Calculated properties

We ran r²SCAN on Ag6IrF12 in R-3 and found that its local magnetic moment on Ag is 0.22 μB and its local magnetic moment on Ir is 0.50 μB.

When BaNi4Ga2 in P42/mnm is calculated with r²SCAN, the local magnetic moment on Ni is 0.35 μB.

We ran r²SCAN on MnNi14Cu in P4/mmm and found that its local magnetic moment on Mn is 3.51 μB.

When Rb6AgF8 in P-1 is calculated with r²SCAN, the local magnetic moment on Ag is 0.56 μB.

We ran r²SCAN+U on Ag3MnO4 in C2/c and found that its local magnetic moment on Mn is 1.67 μB.

We ran r²SCAN on TaMnFe4 in F-43m and found that its local magnetic moment on Ta is -0.79 μB, its local magnetic moment on Mn is 3.61 μB and its local magnetic moment on Fe is 2.48 μB.

When Li3CeNp2S6 in C2/m is calculated with r²SCAN, the local magnetic moment on Ce is 1.05 μB and the local magnetic moment on Np is 3.61 μB.

We ran r²SCAN on MnCoIrSn in F-43m and found that its local magnetic moment on Mn is 3.68 μB, its local magnetic moment on Co is 1.48 μB, its local magnetic moment on Ir is 0.19 μB and its local magnetic moment on Sn is -0.04 μB.

When Co2PS3 in P21 is calculated with r²SCAN, the local magnetic moment on P is -0.04 μB.

We ran r²SCAN on VMo5Cr4 in P4/mmm and found that its local magnetic moment on V is 0.41 μB.

We ran r²SCAN+U on CsBa2PuO6 in P21/c and found that its local magnetic moment on Pu is 1.26 μB.

We ran r²SCAN on KCaRu2O8 in P-3m1 and found that its local magnetic moment on Ru is 0.58 μB.

When MnSnS2 in R-3m is calculated with r²SCAN, the local magnetic moment on Mn is 3.62 μB and the local magnetic moment on S is -0.07 μB.

When SrCa7Mn7TiO23 in P1 is calculated with r²SCAN+U, the local magnetic moment on Ti is 0.04 μB.

We ran r²SCAN on SrMnFeC2 in I-4m2 and found that its local magnetic moment on Sr is 0.04 μB, its local magnetic moment on Mn is 2.29 μB, its local magnetic moment on Fe is -1.41 μB and its local magnetic moment on C is -0.09 μB.

When Gd4VO4Se4 in C2/m is calculated with r²SCAN, the local magnetic moment on V is 0.77 μB.

When MnAlCl6 in C2 is calculated with r²SCAN+U+rVV10, the local magnetic moment on Mn is 3.78 μB.

When KCuNpS3 in Cmcm is calculated with r²SCAN, the local magnetic moment on Cu is -0.06 μB and the local magnetic moment on Np is 2.98 μB.

When ordered Hf0.5Ti0.5Au3 in Pmm2 is calculated with r²SCAN, the local magnetic moment on Ti is 0.37 μB.

When Mn7CrO16 in P2/m is calculated with r²SCAN+U, the local magnetic moment on Cr is 1.80 μB.

We ran r²SCAN+U on CeNp3O8 in Cmmm and found that its local magnetic moment on Ce is 0.08 μB.

We ran r²SCAN+rVV10 on Cs3La2PuSe6 in C2/m and found that its local magnetic moment on Pu is 4.84 μB.

We ran r²SCAN on MgRhGa in I4mm and found that its local magnetic moment on Rh is 0.26 μB.

When TlCrGe2Cl8 in P-3 is calculated with r²SCAN+U+rVV10, the local magnetic moment on Cr is 2.71 μB.